Calculated properties

Q: What does r2SCAN+rVV10 with HSE06 band edges give for argon in an interstitial position in galena (lead sulfide) (Fm-3m) (remark: a lower state may be missing; this method missed its lab check)?
A: The only stable charge is 0.00 e.